First-principles data

[r2SCAN] lanthanum lutetium oxide [R3̄, #148]: lanthanum phonon band centre = 135 cm^-1, lutetium phonon band centre = 136 cm^-1, oxygen phonon band centre = 366 cm^-1
[r2SCAN+rVV10] BaAu2SiSe3S [P1]: barium phonon band centre = 67 cm^-1, gold phonon band centre = 73 cm^-1, silicon phonon band centre = 364 cm^-1, selenium phonon band centre = 151 cm^-1, sulfur phonon band centre = 251 cm^-1
[r2SCAN] Zr₂HfMg₃N₆ [C2/m, #12]: magnesium phonon band centre = 283 cm^-1, hafnium phonon band centre = 152 cm^-1, zirconium phonon band centre = 218 cm^-1, nitrogen phonon band centre = 493 cm^-1
[r2SCAN] Ca2Mg5Si8O22(OH)2 [C2/m]: calcium phonon band centre = 214 cm^-1, magnesium phonon band centre = 342 cm^-1, hydrogen phonon band centre = 1644 cm^-1, silicon phonon band centre = 595 cm^-1, oxygen phonon band centre = 516 cm^-1
[r2SCAN] Bi₂ErO₄Br [P4/mmm, #123]: erbium phonon band centre = 125 cm^-1, bismuth phonon band centre = 116 cm^-1, oxygen phonon band centre = 397 cm^-1, bromine phonon band centre = 85 cm^-1
[r2SCAN] Sr2PdPtO6 [R-3]: strontium phonon band centre = 143 cm^-1, palladium phonon band centre = 228 cm^-1, platinum phonon band centre = 177 cm^-1, oxygen phonon band centre = 375 cm^-1
[r2SCAN] V₆Si₅ [Ibam, #72]: vanadium phonon band centre = 254 cm^-1, silicon phonon band centre = 338 cm^-1
[r2SCAN] Sr6Ge5N2 [Pmmn]: strontium phonon band centre = 118 cm^-1, germanium phonon band centre = 148 cm^-1, nitrogen phonon band centre = 372 cm^-1
[r2SCAN+U] NiZnMg₁₄O₁₆ [P4/mmm, #123]: magnesium phonon band centre = 349 cm^-1, zinc phonon band centre = 186 cm^-1, nickel phonon band centre = 230 cm^-1, oxygen phonon band centre = 445 cm^-1
[r2SCAN] Zn₂YLaAs₂O₂ [P4mm, #99]: lanthanum phonon band centre = 134 cm^-1, yttrium phonon band centre = 163 cm^-1, zinc phonon band centre = 132 cm^-1, arsenic phonon band centre = 151 cm^-1, oxygen phonon band centre = 390 cm^-1
[r2SCAN+U] tetravanadium heptoxide [P1̄, #2]: phonon band centre = 386 cm^-1, TD derived from the average phonon frequency = 740 K, max. phononic bandgap width = 30 cm^-1, zero-point energy = 71.7 meV per atom, specific heat at constant volume at 298 K = 0.647 kJ/(kg K) [measured: Debye temperature = 729 K]
[r2SCAN+rVV10] Nb₃Tl₂Br₉ [C2/m, #12]: thallium phonon band centre = 42 cm^-1, niobium phonon band centre = 203 cm^-1, bromine phonon band centre = 122 cm^-1
[r2SCAN+rVV10] Si₅H₈Cl₄ [I4̄, #82]: silicon phonon band centre = 327 cm^-1, hydrogen phonon band centre = 1192 cm^-1, chlorine phonon band centre = 164 cm^-1
[r2SCAN] SrLaO₄ [Cm, #8]: strontium phonon band centre = 140 cm^-1, lanthanum phonon band centre = 136 cm^-1, oxygen phonon band centre = 341 cm^-1
[r2SCAN+U+rVV10] Ni(H₂PO₄)₂·2H₂O [P2₁/c, #14]: nickel phonon band centre = 211 cm^-1, hydrogen phonon band centre = 1642 cm^-1, phosphorus phonon band centre = 635 cm^-1, oxygen phonon band centre = 499 cm^-1
[r2SCAN+rVV10] CuAg₂PTe₄ [I4̄, #82]: silver phonon band centre = 79 cm^-1, copper phonon band centre = 134 cm^-1, phosphorus phonon band centre = 280 cm^-1, tellurium phonon band centre = 107 cm^-1